DFT (r2SCAN) run on trigonal lithium holmium antimonide Li3HoSb2 in P-3m1 finished: small-sphere absorption in water over the 400–700 nm range = 10 μm²/μm³, small-sphere absorption in water over the 700–1350 nm range = 1.4 μm²/μm³
DFT (r2SCAN) run on orthorhombic platinum indium boride Pt7InB2 in C222 finished: small-sphere absorption in water over the 400–700 nm range = 15 μm²/μm³, small-sphere absorption in water over the 700–1350 nm range = 4.6 μm²/μm³
r2SCAN+rVV10 run on monoclinic strontium calcium nitride SrCaN in P21/m finished: small-sphere absorption in water over the 400–700 nm range = 11 μm²/μm³, small-sphere absorption in water over the 700–1350 nm range = 16 μm²/μm³
DFT (r2SCAN) run on orthorhombic intermetallic Ca5Mg in Cmmm finished: small-sphere absorption in water over the 400–700 nm range = 75 μm²/μm³, small-sphere absorption in water over the 700–1350 nm range = 5.2 μm²/μm³
DFT (r2SCAN) run on monoclinic intermetallic Sc8Ag2Zn in C2/m finished: small-sphere absorption in water over the 400–700 nm range = 21 μm²/μm³, small-sphere absorption in water over the 700–1350 nm range = 5.7 μm²/μm³
DFT (r2SCAN) run on tetragonal tantalum niobium arsenide TaNb2As in I-4 finished: small-sphere absorption in water over the 400–700 nm range = 12 μm²/μm³, small-sphere absorption in water over the 700–1350 nm range = 3.8 μm²/μm³
DFT (r2SCAN) run on Sc3Zr3NiTe2 in P-62m finished: small-sphere absorption in water over the 400–700 nm range = 16 μm²/μm³, small-sphere absorption in water over the 700–1350 nm range = 6.0 μm²/μm³
DFT (r2SCAN) run on tetragonal platinum tin germanide Pt5SnGe in P4/mmm finished: small-sphere absorption in water over the 400–700 nm range = 12 μm²/μm³, small-sphere absorption in water over the 700–1350 nm range = 2.1 μm²/μm³
DFT (r2SCAN) run on tetragonal intermetallic Mo4Ir5Zn in P4/mmm finished: small-sphere absorption in water over the 400–700 nm range = 8.3 μm²/μm³, small-sphere absorption in water over the 700–1350 nm range = 3.5 μm²/μm³
DFT (r2SCAN) run on rhombohedral Ba2Pt6BP in R-3m finished: small-sphere absorption in water over the 400–700 nm range = 16 μm²/μm³, small-sphere absorption in water over the 700–1350 nm range = 5.8 μm²/μm³
DFT (r2SCAN) run on tetragonal silver gold antimonide Ag2Au9Sb in P4/mmm finished: small-sphere absorption in water over the 400–700 nm range = 23 μm²/μm³, small-sphere absorption in water over the 700–1350 nm range = 2.6 μm²/μm³
DFT (r2SCAN) run on orthorhombic SrPF in Cmcm finished: small-sphere absorption in water over the 400–700 nm range = 17 μm²/μm³, small-sphere absorption in water over the 700–1350 nm range = 7.3 μm²/μm³